Computed values

Formula & Space group & Case & Theory & Remark & Voronoi atomic spin population ρ [electrons] \\
\hline
monoclinic hafnium oxide & P2₁/c & Ca_Hf–v_O complex, charge +1, spin 1/2, on the O site with 3 Hf at a mean 2.08 Å, about C1 symmetry, nucleus: Hf with 7 O at 2.04 to 2.23 Å, 2.23 Å from the atom with the most spin & PBEsol on HSE06 geometries & this charge is never the stable one & -0.010 \\